First-principles data

* TlRaO3 (space group Pm-3m): PBEsol, Reuss's bound at 300 K Reuss bulk modulus at 300 K by PBEsol 87.0 GPa
* TbB3O6 (space group C2/c, no. 15): PBEsol, Reuss's bound at 300 K Reuss bulk modulus at 300 K by PBEsol 108.8 GPa